Cu Σ5(100) twist GB + O_i (site 2) / r2SCAN / excess volume 0.576 Å / specific resistance 0.507 fΩ m²
Σ27(115) rhodium grain boundary with boron occupying interstice 1 / r2SCAN / excess volume 0.503 Å / specific resistance 0.421 fΩ m²
Mo Σ5(210) grain boundary / r2SCAN / excess volume 0.272 Å / specific resistance 0.848 fΩ m²
a Σ13(510) grain boundary in W with F in hole 1 / r2SCAN / excess volume 0.470 Å / specific resistance 1.333 fΩ m²